DFT results

smithsonite (ZnCO3) (R-3c) by LDA -> calculated E_gap 3.58 eV
Mo₃Ru (P2/m), fixed Mo₃Ag cell by MGGAC -> calculated E_gap 0.00 eV [observed: unstrained Mo3Ru (A15, Pm-3n): band gap 0 eV (a metal, no gap)]
zinc-blende ZnS (F4̄3m), under +4.5% shear between [110] and [001] by HISS -> calculated E_gap 3.77 eV [observed: unstrained ZnS (zincblende, F-43m): band gap 3.68 eV (300 K)]
Sn₂S₂SeTe (P3m1) by HSE06+D3(BJ) -> calculated E_gap 0.00 eV